{"compound": "bare Cu(111)", "system": "ordered monolayer of the alcohol C8H18O (R-OH → RO* + ½ H2, R = octyl), 3.64 molecules per nm², 1 per cell", "method": "optB88-vdW on rev-vdW-DF2 geometries", "remark": "not checked against measurements; noisy by about 0.05 eV", "substrate work function before coating [eV]": 5.08}